Calculated properties

compound; space group; case; method; remark; result
Hf3TiC2N2; Cmmm; -; PET-OMat-S (machine-learned potential); without LO-TO splitting; maximum zone-center phonon frequency (no LO-TO splitting) 712 cm^-1
I₃Sc; R3̄, rhombohedral; (0001) in-plane biaxial strain of -3%; r²SCAN+D3(BJ); -; "E_strain 10.41 meV/atom; average of the two in-plane principal stresses (tension taken as positive) -1.563 GPa"
Al₃As₇Ga₂Sb₂; R3m, rhombohedral; -; r²SCAN; -; average DOS within approximately ±0.4 eV of the Fermi level 0.310 states/eV per atom
F₄O₂Rb₂S; I4/mmm, tetragonal; -; HSE; -; electron effective mass 0.64 mₑ
AuCuRhY; Pmmm, orthorhombic; -; GGA-PBEsol; -; volume per atom 16.4 Å³ per atom
HgSe₃Zn₂; C2, monoclinic; -; r²SCAN; -; volume per atom 22.7 Å³ per atom
ordered MoS₁.₂₅Se₀.₇₅; P3m1, trigonal; -; HSE06+D3(BJ); -; ΔH_f -0.95 eV/atom
GeAlSbSe; P3m1; -; SevenNet-l3i5+D3(BJ) (machine-learned potential); -; ΔH_f -0.27 eV/atom
Co₂GaSc₃; P4/mmm, tetragonal; -; HSE; -; bulk modulus K 88 GPa
GdPdZn2Al; Imm2; -; HSEsol; -; calculated band-gap energy 0.00 eV
PbCdSSe; R3m; -; GGA-PBEsol; -; "reciprocal of the direction-averaged inverse hole effective mass 0.435 mₑ; G_VRH 25.71 GPa; Hill-averaged Young's modulus 68.34 GPa; elastic stiffness c11 99.05 GPa; elastic stiffness c12 50.06 GPa"
BaBi₄Cs₄Sr₃; I4̄2m, tetragonal; (001) in-plane biaxial strain of +1.6%; PET-OMat-S (machine-learned potential); -; "E_strain 1.585 meV/atom; average of the two in-plane principal stresses (tension taken as positive) 0.290 GPa"
MgGe2O5; Cmcm; -; r²SCAN+D3(BJ)-ATM; -; ε(0) 11.8
Cd2TiSe2S2; Fmm2; -; LDA; -; reciprocal of the direction-averaged inverse hole effective mass 0.857 mₑ
F₆Tl₂V; Fm3̄m, cubic; +1.6% uniaxial deformation along [111], cell otherwise fixed; optB88-vdW; -; magnetic moment per atom 0.11 μB/atom
MgPtPd2; P4/mmm; -; r²SCAN; -; "average DOS within approximately ±0.2 eV of the Fermi level 0.874 states/eV per atom; Drude plasma energy ħω_p averaged over directions 6.194 eV; ħω_p,ab 5.905 eV; bare c-axis plasma frequency ω_p,c 6.735 eV; ⟨ρλ⟩ (orientational average) 7.162 10⁻¹⁶ Ω m²; basal-plane resistivity scaling figure of merit (ρ_0λ) 7.706 10⁻¹⁶ Ω m²"
ordered In₀.₅Al₀.₅S; I2₁2₁2₁, orthorhombic; -; HSE; -; average DOS within approximately ±0.2 eV of the Fermi level 0.050 states/eV per atom
Bi₂OS₂; P4/nmm, tetragonal; -; LDA; without LO-TO splitting; maximum zone-center phonon frequency (no LO-TO splitting) 477 cm^-1
CdYZn₄; P6/mmm, hexagonal; -; GGA-PBEsol; -; ρ_0 × λ (∥ c) 9.035 10⁻¹⁶ Ω m²
Ta2Sn; I4/mmm; -; r²SCAN+SOC; -; ΔH_f -0.04 eV/atom
AlTiW; P6₃/mmc, hexagonal; -; PET-MAD-S 1.6 (machine-learned potential); -; lowest zone-centre optic mode frequency (negative when imaginary) 121.2 cm^-1
F₄HLi₅; R3̄m, rhombohedral; (0001) in-plane biaxial strain of +3%; GGA-PBEsol; without LO-TO splitting; maximum zone-center phonon frequency (no LO-TO splitting) 1041 cm^-1
In₃Pd₂; P3̄m1, trigonal; -; GGA-PBEsol; -; average DOS within approximately ±0.2 eV of the Fermi level 0.297 states/eV per atom
Ag₂AuIn; P4/mmm, tetragonal; -; MS0; -; volume per atom 17.8 Å³ per atom